With DFT-r2SCAN, we obtain for InVO$_{4}$ in C2/m, #12 a Bader volume averaged over In sites of 12.4 Å³, a Bader volume averaged over V sites of 6.7 Å³ and a Bader volume averaged over O sites of 14.5 Å³.
With r²SCAN+rVV10, we obtain for Ba4Ag4Si2Te9 in Pbam an elastic constant C$_{11}$ of 61.2 GPa, an elastic constant C$_{12}$ of 26.4 GPa, an elastic constant C$_{13}$ of 30.9 GPa, an elastic constant C$_{22}$ of 62.3 GPa, an elastic constant C$_{23}$ of 24.3 GPa and an elastic constant C$_{33}$ of 64.5 GPa.
Calculations on afwillite (Ca$_{3}$Si$_{2}$O$_{6}$(OH)$_{2}$·2H$_{2}$O) with DFT-r2SCAN yield an E$_{g}$ (r2SCAN, no SOC) of 5.46 eV.
With DFT-r2SCAN, we obtain for Sr$_{2}$Zn$_{3}$Al in Fmmm, #69 a minimum Zn–Al interatomic distance of 2.58 Å and a minimum Sr–Zn interatomic distance of 3.35 Å.